At the transition-state theory on rev-vdW-DF2//r2SCAN+rVV10 (no better than guessing on published processes) level, the initial uptake of dicobalt hexacarbonyl tert-butylacetylene with no inhibitor on Co(0001) (clean) vs. a-SiO₂ (4.1 OH nm⁻²) (at 10 Pa precursor) (remark: this method missed its lab check on sticking probabilities; first steps on ideal surfaces, not a film's selectivity; one patch of a glass that a learned potential made; the slab has a lower form; this approach missed its lab check on selectivity; uptake on Co(0001) may be too high; uptake on SiO2 is rough) shows a log10 of the uptake selectivity for Co(0001) over SiO₂ (ratio of rates) at 150 °C of 13.5, a log10 of the uptake selectivity for Co(0001) over SiO₂ (ratio of rates) at 250 °C of 11.7 and a log10 of the uptake selectivity for Co(0001) over SiO₂ (ratio of rates) at 350 °C of 10.5.